DFT results

Pr3BiO6 in R-3, (11-20) surface by r2SCAN -> surface formation energy 0.87 J/m2
FeAl3 in P4_2/mnm, (110) slab, spin polarization neglected by r2SCAN (remark: may be polar) -> surface formation energy 2.03 J/m2
AgMnBr4 in P2_1/c, (102) slab by r2SCAN+rVV10 -> surface formation energy 0.28 J/m2
ordered InAs0.75P0.25 in P-43m, (211) slab by r2SCAN+rVV10 -> surface formation energy 0.94 J/m2
Ag2InGaTe4 in I-4, (110) slab by r2SCAN+rVV10 -> surface formation energy 0.39 J/m2
ZrPdGa2 in Cmcm, (010) slab by r2SCAN -> surface formation energy 1.19 J/m2
NaCu5Br12 in P-1, (1-12) slab by r2SCAN+rVV10 -> surface formation energy 0.17 J/m2
Pb2PtO4 in Pbam, (110) slab by r2SCAN+rVV10 -> surface formation energy 0.54 J/m2
CsCuSe4 in P2_12_12_1, (011) slab by r2SCAN+rVV10 -> surface formation energy 0.27 J/m2
La5AgTe4 in C2/m, (31-1) slab by r2SCAN -> surface formation energy 0.68 J/m2
AgZnGaTe3 in C222_1, (301) slab by r2SCAN -> surface formation energy 0.33 J/m2
LiHf7N8 in Fm-3m, (100) slab by r2SCAN -> surface formation energy 1.55 J/m2
Zn3Ga2Se6 in C2, (10-2) slab by r2SCAN+rVV10 -> surface formation energy 0.58 J/m2
YNiAg in Cmcm, (010) slab, spin polarization neglected by r2SCAN -> surface formation energy 1.32 J/m2
Mg2Ni2Ta2O9 in P-3c1, (01-11) surface by r2SCAN+U -> surface formation energy 1.32 J/m2
AgBiCl4 in C2/c, (010) slab by r2SCAN -> surface formation energy 0.13 J/m2